Computed values

Formula	Symmetry	System	Theory	Remark	Result
c-indium sesquioxide	-	oxygen–tungsten defect pair (Oᵢ–W(In)), charge +1, C1 symmetry, atom: the defect's O, with 1 W, 2 In and 4 O as neighbours	r2SCAN	-	highest single-atom vibrational wavenumber with all other atoms frozen 755 cm⁻¹; Einstein wavenumber along the intermediate principal axis (all other atoms fixed) 505 cm⁻¹; Einstein wavenumber along the softest principal axis (all other atoms fixed) 286 cm⁻¹
4H-silicon carbide	P6₃mc, #186	phosphorus–germanium defect pair (P(Si)–Ge(Si)), 4H polytype, charge +1, Cs symmetry, atom: the defect's P, with 4 C as neighbours	RPBE at r2SCAN's lattice	-	highest single-atom vibrational wavenumber with all other atoms frozen 515 cm⁻¹
bixbyite yttrium(III) oxide	-	substitutional silicon impurity at the yttrium site (Si(Y)), charge +2, C1 but nearly C2 symmetry, atom: the defect's Si, with 4 O as neighbours	r2SCAN	-	highest single-atom vibrational wavenumber with all other atoms frozen 591 cm⁻¹; Einstein wavenumber along the intermediate principal axis (all other atoms fixed) 574 cm⁻¹; Einstein wavenumber along the softest principal axis (all other atoms fixed) 555 cm⁻¹
α-aluminium oxide	-	oxygen–hafnium defect pair (Oᵢ–Hf(Al)), charge -1, C1 symmetry, atom: the defect's O, with 3 Al, 1 Hf and 3 O as neighbours	r2SCAN	-	highest single-atom vibrational wavenumber with all other atoms frozen 828 cm⁻¹; Einstein wavenumber along the intermediate principal axis (all other atoms fixed) 583 cm⁻¹; Einstein wavenumber along the softest principal axis (all other atoms fixed) 531 cm⁻¹
wurtzite GaN	P63mc	F on N's site, charge 0, C1 symmetry, atom: the defect's F, with 3 Ga as neighbours	r2SCAN	-	highest single-atom vibrational wavenumber with all other atoms frozen 428 cm⁻¹; Einstein wavenumber along the intermediate principal axis (all other atoms fixed) 324 cm⁻¹; Einstein wavenumber along the softest principal axis (all other atoms fixed) 191 cm⁻¹
sphalerite (zinc(II) sulfide)	-	hydrogen–silver defect pair (Hᵢ–Ag(Zn)), charge 0, C3v symmetry, atom: the defect's H, with 1 S and 1 Ag as neighbours	r2SCAN	-	highest single-atom vibrational wavenumber with all other atoms frozen 2301 cm⁻¹; Einstein wavenumber along the intermediate principal axis (all other atoms fixed) 503 cm⁻¹; Einstein wavenumber along the softest principal axis (all other atoms fixed) 502 cm⁻¹
aluminum nitride (AlN)	-	interstitial nitrogen (Nᵢ), charge -1, Cs symmetry, atom: the defect's N, with 1 N and 4 Al as neighbours	r2SCAN	-	highest single-atom vibrational wavenumber with all other atoms frozen 918 cm⁻¹; Einstein wavenumber along the intermediate principal axis (all other atoms fixed) 649 cm⁻¹; Einstein wavenumber along the softest principal axis (all other atoms fixed) 367 cm⁻¹
germanium (Ge)	-	fluorine–sulfur defect pair (Fᵢ–S(Ge)), at the measured lattice, charge +1, C3v symmetry, atom: the defect's S, with 4 Ge as neighbours	r2SCAN	the cell may be too small	highest single-atom vibrational wavenumber with all other atoms frozen 238 cm⁻¹; Einstein wavenumber along the intermediate principal axis (all other atoms fixed) 237 cm⁻¹; Einstein wavenumber along the softest principal axis (all other atoms fixed) 199 cm⁻¹